Simulation summary

optB88-vdW//rev-vdW-DF2 predicts that the reaction CO2* → CO* + O* on Ru(0001) precovered with 9.8 O per nm² (1.02 nm² cell) (remark: not checked against measurements) has an energy change of the surface reaction, each species adsorbed on its own of -0.37 eV. optB88-vdW//r2SCAN+rVV10 predicts that the reaction [C2H5O]* + Mo(NtBu)2(NMe2)2 → NMe2* + [C2H5O]Mo(NtBu)2(NMe2) (Mo(NtBu)2(NMe2)2 = bis(tert-butylimido)bis(dimethylamido)molybdenum) at a full inhibitor layer of ethanol (bound by EtOH → C2H5O* + ½ H2; 5.9 per nm²) on Mo(110) (clean surface) (slab cell with a surface area of 1.54 nm²) (remark: not checked against measurements) has an energy of the adsorbed products relative to the separated reactants of 0.24 eV. rev-vdW-DF2 gives CCHC(O)CHC* → CCHCO* + CHC* on Rh(211) (remark: not checked against measurements) an energy change of the surface reaction, each species adsorbed on its own of -0.66 eV. r2SCAN+rVV10//rev-vdW-DF2 predicts that the step in which adsorbed RhCl₂ and adsorbed H react to give adsorbed RhCl and adsorbed HCl on Al/Rh-terminated RhAl(110) (remark: this method puts whole depositions too far uphill) has an energy change of the surface reaction, each species adsorbed on its own of 1.95 eV. RPBE//rev-vdW-DF2 gives the conversion of adsorbed Al(C₂H₅)₂ and adsorbed ScI₃ into adsorbed Al(C₂H₅)₂I and adsorbed ScI₂ on Al/Sc-terminated Al₃Sc(111) (remark: this method puts whole depositions too far uphill; an adsorbate has partly split) an energy change of the surface reaction, each species adsorbed on its own of 0.76 eV. RPBE//rev-vdW-DF2 predicts that CH₃N(CH)CH* → CH₃NCH* + CH* on Ni(111) (remark: not checked against measurements) has an energy change of the surface reaction, each species adsorbed on its own of -0.49 eV. r2SCAN+rVV10//rev-vdW-DF2 gives the reaction (EtCp)* → cyclo[C(CHCH3)CHCHCHCH]* + H* on Al/Ni-terminated NiAl(110) (remark: not checked against measurements) an energy change of the surface reaction, each species adsorbed on its own of 0.15 eV. r2SCAN+rVV10//rev-vdW-DF2 gives the reaction cyclo[CH(SiI2)CHCHCHCH]* → cyclo[CH(SiI)CHCHCHCH]* + I* on Ru/Si-terminated CsCl-type RuSi(110) (remark: not checked against measurements) an energy change of the surface reaction, each species adsorbed on its own of -0.37 eV.